DFT results

compound	space group	theory	formation energy from the elements [eV/atom]
Mg3 Mn1 N2 O1	P4/mmm, No. 123	r2SCAN	-1.3